Computed values

| crystal | space group | theory | result |
|---|---|---|---|
| K1 Li1 Pa2 S6 | R3, #146 | r²SCAN+rVV10 | distance to the next valence band 0.00 eV |
| Fe1 O6 Sb2 | P42/mnm, #136 | r²SCAN+U | electrons per atom (filled shells, Fe 3d) 6.1; band centre from the Fermi level (filled shells, Fe 3d) -3.31 eV; electrons per atom (filled shells, Sb 5s) 0.7; band centre from the Fermi level (filled shells, Sb 5s) -10.32 eV; electrons per atom (filled shells, Sb 5p) 1.1; band centre from the Fermi level (filled shells, Sb 5p) -6.89 eV |